DFT results

Calculations on Sc2HfIn3(101) in P4/mmm (9.2-Å-thick slab) with r2SCAN yield a surface energy γ of 1.36 J/m2.
Calculations on the (010) surface of BaZnO2 in Pna21 (11.0 Å film) with HSE06 yield a surface energy γ of 0.48 J/m2.
With HSE06, we obtain for In2GaAlSe6(001) in C2/c (10.5-Å-thick slab) a surface energy γ of 0.26 J/m2.
Calculations on the (110) surface of La2Rh2Ga in Cmce (7.6 Å film) with HSE06 (remark: doubtful: it includes the strain energy of another functional's geometry) yield a surface energy γ of 1.12 J/m2.